DFT results

Calculations on the etch step (*Ge)Ge(OH)3 + H2O(g) + H2O(g) → *GeH + Ge(OH)4(g) + H2O(g) (H2O breaking the last Ge-Ge back bond, with a second H2O as the proton's relay; once the site has reacted with 2 H2O) on (100)-(2×1) Si0.5Ge0.5 with one H on each dimer atom (simulation cell with a 1.22 nm² cross-section parallel to the surface) with transition-state theory on r²SCAN+rVV10 (remark: this method missed its lab check on barriers; a higher saddle may lie on the way; a lower path may exist; one random arrangement of the alloy) yield a log10 of the rate constant of crossing the barrier in s⁻¹ (from the adsorbed state, 25 °C) of -16.5, a log10 of the rate constant of crossing the barrier in s⁻¹ (from the adsorbed state, 250 °C) of -4.5 and a log10 of the rate constant of crossing the barrier in s⁻¹ (from the adsorbed state, 600 °C) of 1.9.
With transition-state theory on rev-vdW-DF2//r²SCAN+rVV10, we obtain for the reaction H* + H* → H2(g) (recombinative desorption) at neighbouring atoms of two dimers in one row (Si-H and Si-H) on H-covered Si(001) 2×1 with one Sb atom bonded to the first atom as its dimer partner (Sb site unoccupied by H, 2.36 nm² periodic cell) (remark: r2SCAN+rVV10 missed its lab check on barriers) a log10 of the rate constant of crossing the barrier in s⁻¹ (400 °C) of -1.3, a log10 of the rate constant of crossing the barrier in s⁻¹ (600 °C) of 2.2, a log10 of the rate constant of crossing the barrier in s⁻¹ (800 °C) of 4.5 and a log10 of the rate constant of crossing the barrier in s⁻¹ (1000 °C) of 6.0.
Calculations on the reaction SiMe3Cl → SiMe3* + Cl* (dissociative adsorption) on bare Si(100), with buckled dimers (p(2×2)) (1.18 nm² cell) with transition-state theory on rev-vdW-DF2//r²SCAN+rVV10 (remark: r2SCAN+rVV10 missed its lab check on barriers) yield a log10 of the rate constant of crossing the barrier in s⁻¹ (from the adsorbed state, 300 °C) of 8.5 and a log10 of the rate constant of crossing the barrier in s⁻¹ (from the adsorbed state, 400 °C) of 9.0.
Calculations on the reaction aniline → NHPh* + H* (dissociative adsorption) on bare Cu(111) (0.88 nm² cell) with transition-state theory on r²SCAN+rVV10 (remark: this method missed its lab check on barriers) yield a log10 of the rate constant of crossing the barrier in s⁻¹ (from the adsorbed state, 400 °C) of 5.2.
With transition-state theory on r²SCAN+rVV10, we obtain for the etch step CHF3(g) → CF2 (near the surface, with no covalent bond to it) + F (on 1 Al) + H (on 1 N) (CHF3 breaking its C-F bond) on clean AlN(10-10) surface (computational cell spanning 0.93 nm² in the surface plane) (remark: not checked against measurements) a log10 of the rate constant of crossing the barrier in s⁻¹ (from the adsorbed state, 25 °C) of 8.7, a log10 of the rate constant of crossing the barrier in s⁻¹ (from the adsorbed state, 250 °C) of 10.6 and a log10 of the rate constant of crossing the barrier in s⁻¹ (from the adsorbed state, 600 °C) of 11.8.
With transition-state theory on rev-vdW-DF2//r²SCAN+rVV10, we obtain for the reaction Sn (second layer) + Si (top layer) → Sn (top layer) + Si (second layer) (direct exchange between the top two layers; the two bonded atoms swap places directly, with no adatom or vacancy to help) on adsorbate-free Si(001)-(2×1) (cell cross-section 2.36 nm² parallel to the surface) (remark: not checked against measurements; a bare dimer is flat rather than buckled in some state; its electronic state is in doubt) a log10 of the rate constant of crossing the barrier in s⁻¹ (400 °C) of 7.1, a log10 of the rate constant of crossing the barrier in s⁻¹ (600 °C) of 8.6, a log10 of the rate constant of crossing the barrier in s⁻¹ (800 °C) of 9.5 and a log10 of the rate constant of crossing the barrier in s⁻¹ (1000 °C) of 10.1.
With transition-state theory on r²SCAN+rVV10, we obtain for the reaction CH3* + H* → CH4(g) (recombinative desorption) at an atom of a step's edge and the lower terrace's nearest (C-CH3 and Si-H) on otherwise H-covered 4H-SiC(0001) with bilayer steps (2.62 nm² cell) (remark: this method missed its lab check on barriers; a state with two lone dangling bonds may have a lower, spin-polarized form) a log10 of the rate constant of crossing the barrier in s⁻¹ (1100 °C) of 4.4, a log10 of the rate constant of crossing the barrier in s⁻¹ (1350 °C) of 6.2 and a log10 of the rate constant of crossing the barrier in s⁻¹ (1600 °C) of 7.6.
Calculations on the reaction SiH2Cl2(g) → SiH2Cl* + Cl* (dissociative adsorption) at the two atoms of one dimer (bare Si and bare Si) on otherwise hydrogen-terminated silicon (001)-(2×1) with one gallium atom just below the adsorption site (cell cross-section 2.36 nm² parallel to the surface) with transition-state theory on rev-vdW-DF2//r²SCAN+rVV10 (remark: r2SCAN+rVV10 missed its lab check on barriers) yield a log10 of the rate constant of crossing the barrier in s⁻¹ (from the adsorbed state, 800 °C) of 10.3 and a log10 of the rate constant of crossing the barrier in s⁻¹ (from the adsorbed state, 1000 °C) of 10.5.
With transition-state theory on HSE06-D3(BJ)//r²SCAN+rVV10, we obtain for the reaction Si2H6(g) → SiH3* + SiH3* (dissociative adsorption) at the two atoms of one dimer (bare Ge and bare Ge) on Cl/Ge(001)-(2×1), Cl-covered everywhere but the reaction site (cell cross-section 2.56 nm² parallel to the surface) (remark: r2SCAN+rVV10 missed its lab check on barriers; the saddle may be that of another motion) a log10 of the rate constant of crossing the barrier in s⁻¹ (from the adsorbed state, 300 °C) of 8.4, a log10 of the rate constant of crossing the barrier in s⁻¹ (from the adsorbed state, 400 °C) of 9.1 and a log10 of the rate constant of crossing the barrier in s⁻¹ (from the adsorbed state, 500 °C) of 9.6.
Calculations on the reaction NH3 → NH2* + H* (dissociative adsorption) on Mo(110) clean surface (cell cross-section 1.12 nm² parallel to the surface) with transition-state theory on rev-vdW-DF2//r²SCAN+rVV10 (remark: r2SCAN+rVV10 missed its lab check on barriers) yield a log10 of the rate constant of crossing the barrier in s⁻¹ (from the adsorbed state, 100 °C) of 4.2, a log10 of the rate constant of crossing the barrier in s⁻¹ (from the adsorbed state, 200 °C) of 5.8, a log10 of the rate constant of crossing the barrier in s⁻¹ (from the adsorbed state, 300 °C) of 6.9 and a log10 of the rate constant of crossing the barrier in s⁻¹ (from the adsorbed state, 400 °C) of 7.7.
Calculations on the reaction SiH3CH3(g) → SiH2CH3* + H* (dissociative adsorption) at the two atoms of one dimer (bare Si and bare Si) on clean Si(001)-(2×1) with one subsurface P atom just below the reaction site (cell cross-section 2.36 nm² parallel to the surface) with transition-state theory on rev-vdW-DF2//r²SCAN+rVV10 (remark: r2SCAN+rVV10 missed its lab check on barriers) yield a log10 of the rate constant of crossing the barrier in s⁻¹ (from the adsorbed state, 800 °C) of 10.5 and a log10 of the rate constant of crossing the barrier in s⁻¹ (from the adsorbed state, 1000 °C) of 10.8.
With transition-state theory on HSE06-D3(BJ)//r²SCAN+rVV10, we obtain for the reaction Zr-O-H* + HfCl4 → Zr-O-HfCl3* + HCl (next cycle's ligand exchange; following O-H* + ZrCl4 → O-ZrCl3* + HCl and then O-ZrCl3* + H2O → O-ZrCl2(OH)* + HCl and then O-ZrCl2(OH)* + H2O → O-ZrCl(OH)2* + HCl and then O-ZrCl(OH)2* + H2O → O-Zr(OH)3* + HCl; the grafted Zr is bonded to one O and one OH of the surface) on α-cristobalite SiO2(101) with single silanols (one OH per surface Si) at 4.9 per nm² (cell cross-section 1.63 nm² parallel to the surface) (remark: r2SCAN+rVV10 missed its lab check on barriers; a lower path may exist; the products lie above the transition state) a log10 of the rate constant of crossing the barrier in s⁻¹ (from the adsorbed state, 100 °C) of -3.2, a log10 of the rate constant of crossing the barrier in s⁻¹ (from the adsorbed state, 200 °C) of 0.2, a log10 of the rate constant of crossing the barrier in s⁻¹ (from the adsorbed state, 300 °C) of 2.4 and a log10 of the rate constant of crossing the barrier in s⁻¹ (from the adsorbed state, 400 °C) of 4.0.
With transition-state theory on rev-vdW-DF2//r²SCAN+rVV10, we obtain for the reaction Ge (adatom) + Si (top layer) → Ge (top layer) + Si (adatom) (an adatom's exchange into the top layer) on adsorbate-free Si0.75Ge0.25(001)-(2×1) with its in-plane lattice constrained to that of Si (−1.0%) (cell cross-section 2.36 nm² parallel to the surface) (remark: not checked against measurements; a spin crossing wasn't calculated; one random arrangement of the alloy) a log10 of the rate constant of crossing the barrier in s⁻¹ (400 °C) of 4.2, a log10 of the rate constant of crossing the barrier in s⁻¹ (600 °C) of 6.3, a log10 of the rate constant of crossing the barrier in s⁻¹ (800 °C) of 7.5 and a log10 of the rate constant of crossing the barrier in s⁻¹ (1000 °C) of 8.4.
Calculations on the reaction O-AlMeCl* + H2O → O-AlCl(OH)* + CH4 (co-reactant's ligand exchange; following O-H* + AlMe2Cl → O-AlMeCl* + CH4; the grafted Al is bonded to one O and two OH of the surface) on hydroxylated α-Al2O3(0001), with 15.3 bridging OH per nm² (1.37 nm² cell) with transition-state theory on ωB97M-V//r²SCAN+rVV10 (remark: r2SCAN+rVV10 missed its lab check on barriers) yield a log10 of the rate constant of crossing the barrier in s⁻¹ (from the adsorbed state, 300 °C) of 6.2 and a log10 of the rate constant of crossing the barrier in s⁻¹ (from the adsorbed state, 400 °C) of 7.0.
With transition-state theory on rev-vdW-DF2//r²SCAN+rVV10, we obtain for the etch step *Ru + *Cl → RuCl(g) (the Ru is an adatom, and takes Cl from the terrace) on Ru(0001) with a terrace Cl coverage of 1.0 nm⁻² (simulation cell with a 1.01 nm² cross-section parallel to the surface) (remark: not checked against measurements; a structure isn't fully relaxed; the products lie above the transition state) a log10 of the rate constant of crossing the barrier in s⁻¹ (25 °C) of 5.1, a log10 of the rate constant of crossing the barrier in s⁻¹ (250 °C) of 8.6 and a log10 of the rate constant of crossing the barrier in s⁻¹ (600 °C) of 10.4.
Calculations on the etch step CH3Cl(g) → CH3 (on 3 Re) + Cl (on 3 Re) (CH3Cl breaking its C-Cl bond) on bare Re(0001) (1.05 nm² cell) with transition-state theory on r²SCAN+rVV10 (remark: not checked against measurements) yield a log10 of the rate constant of crossing the barrier in s⁻¹ (from the adsorbed state, 25 °C) of 6.5, a log10 of the rate constant of crossing the barrier in s⁻¹ (from the adsorbed state, 250 °C) of 9.4 and a log10 of the rate constant of crossing the barrier in s⁻¹ (from the adsorbed state, 600 °C) of 11.1.
With transition-state theory on ωB97M-V//r²SCAN+rVV10, we obtain for the reaction N-H* + Si2Cl6 → N-Si(SiCl3)Cl2* + HCl (first ligand exchange; SiCl3 = trichlorosilyl) on β-Si3N4(0001) with 6.0 NH2 and 6.0 NH per nm² (1.50 nm² cell) (remark: r2SCAN+rVV10 missed its lab check on barriers) a log10 of the rate constant of crossing the barrier in s⁻¹ (from the adsorbed state, 300 °C) of 8.3 and a log10 of the rate constant of crossing the barrier in s⁻¹ (from the adsorbed state, 400 °C) of 9.0.
Calculations on the reaction CH3* + H* → CH4(g) (recombinative desorption) at two neighbouring top atoms (Sc-CH3 and Ga-H) on GaN(0001) surface with spectator H adatoms away from the reaction site (H on 3 of every 4 surface atoms, 1.05 nm² slab cell) with transition-state theory on HSE06-D3(BJ)//r²SCAN+rVV10 (remark: r2SCAN+rVV10 missed its lab check on barriers) yield a log10 of the rate constant of crossing the barrier in s⁻¹ (700 °C) of 5.2, a log10 of the rate constant of crossing the barrier in s⁻¹ (900 °C) of 6.5 and a log10 of the rate constant of crossing the barrier in s⁻¹ (1100 °C) of 7.4.
With transition-state theory on rev-vdW-DF2//r²SCAN+rVV10, we obtain for the reaction O-H* + Ti(NMe2)4 → O-Ti(NMe2)3* + HNMe2 (first ligand exchange) on hydroxylated monoclinic ZrO2(-111) surface with a bridging OH density of 4.5 nm⁻² (cell cross-section 1.33 nm² parallel to the surface) (remark: r2SCAN+rVV10 missed its lab check on barriers) a log10 of the rate constant of crossing the barrier in s⁻¹ (from the adsorbed state, 100 °C) of 11.7, a log10 of the rate constant of crossing the barrier in s⁻¹ (from the adsorbed state, 200 °C) of 11.9, a log10 of the rate constant of crossing the barrier in s⁻¹ (from the adsorbed state, 300 °C) of 12.1 and a log10 of the rate constant of crossing the barrier in s⁻¹ (from the adsorbed state, 400 °C) of 12.2.
With transition-state theory on r²SCAN+rVV10, we obtain for the ligand transfer F* + Al(CH3)3 → CH3* + AlF(CH3)2, which hands CH3 to a top Al atom (originally bonded to 5 F) on α-AlF3(11-20) slab (simulation cell with a 1.39 nm² cross-section parallel to the surface) (remark: this method missed its lab check on barriers; a higher saddle may lie on the way; the products lie above the transition state) a log10 of the rate constant of crossing the barrier in s⁻¹ (from the adsorbed state, 150 °C) of 9.6, a log10 of the rate constant of crossing the barrier in s⁻¹ (from the adsorbed state, 250 °C) of 10.3 and a log10 of the rate constant of crossing the barrier in s⁻¹ (from the adsorbed state, 350 °C) of 10.7.
With transition-state theory on RPBE//r²SCAN+rVV10, we obtain for the ligand transfer O* + NbF5 → O-NbF4* + F*, which hands F to a top Zn atom (originally bonded to 3 O) on clean wurtzite ZnO(10-10) surface (simulation cell with a 1.34 nm² cross-section parallel to the surface) (remark: not checked against measurements; a higher saddle may lie on the way) a log10 of the rate constant of crossing the barrier in s⁻¹ (from the adsorbed state, 150 °C) of 8.2, a log10 of the rate constant of crossing the barrier in s⁻¹ (from the adsorbed state, 250 °C) of 9.2 and a log10 of the rate constant of crossing the barrier in s⁻¹ (from the adsorbed state, 350 °C) of 9.8.
With transition-state theory on RPBE//r²SCAN+rVV10, we obtain for the etch step *HfCl2 + *O + HF(g) + H2O(g) → *HfCl2-F + *O-H + H2O(g) (HF splitting its H-F bond over HfCl2 and O, with H2O as the proton's relay) on chlorinated monoclinic HfO2(-111) (2.3 terminal + 6.9 bridging Cl nm⁻²) (at a site where one Hf atom starts bonded to O at 1.98, O at 2.03, O at 2.06, O at 2.17, O at 2.31, Cl at 2.42, Cl at 2.73 Å, 1.31 nm² cell) (remark: not checked against measurements; a barrierless path may exist; a higher saddle may lie on the way; includes the strain of a crowded layer; the products lie above the transition state) a log10 of the rate constant of crossing the barrier in s⁻¹ (from the adsorbed state, 25 °C) of -24.1.
With transition-state theory on ωB97M-V//r²SCAN+rVV10, we obtain for the reaction O-H* + ZnMe2 → O-ZnMe* + CH4 (first ligand exchange) on hydroxylated bixbyite In2O3(111), OH_br density = 3.4 nm⁻² (br = bridging) (cell cross-section 1.78 nm² parallel to the surface) (remark: r2SCAN+rVV10 missed its lab check on barriers) a log10 of the rate constant of crossing the barrier in s⁻¹ (from an intermediate, 400 °C) of 6.2.
Calculations on the etch step *CoCl2 + *Cl → CoCl3(g) (the Co is an adatom, and takes Cl from the terrace) on Co(0001) with 1.2 Cl per nm² on its terrace (0.84 nm² cell) with transition-state theory on RPBE//r²SCAN+rVV10 (remark: not checked against measurements; a higher saddle may lie on the way; the products lie above the transition state; the saddle may be that of another motion) yield a log10 of the rate constant of crossing the barrier in s⁻¹ (25 °C) of 3.7, a log10 of the rate constant of crossing the barrier in s⁻¹ (250 °C) of 7.7 and a log10 of the rate constant of crossing the barrier in s⁻¹ (600 °C) of 9.8.